## Pb7Bi4Te11Se2 (#2), temperature: 600, bands: hse06, carriers: electrons, doping: 19
strained cells' stresses (r²SCAN+rVV10) results
longitudinal elastic modulus (AMSET input): 59 GPa

## Cs2WO2F4 (#15)
r2SCAN results
compression modulus: 25 GPa

## Sm7Mo7O30 (#148)
r²SCAN+U, Reuss's bound at 300 K results
r2SCAN+U Reuss bulk modulus BR at 300 K: 137.6 GPa

## LaAuO (R-3m)
optB86b-vdW results
magnetic moment: 0.00 μB/atom